1. Ga2Cu2ZrHf (P-6m2), P-6m2 atomic arrangement with 75% mixed pairs: PET-OMAD-S (machine-learned potential) (remark: doubtful: the cells may differ in a second way, such as a distortion that only some of them made, so their differences needn't come from the stated change) energy relative to the P-6m2 order with 50% unlike pairs -8.326 meV/atom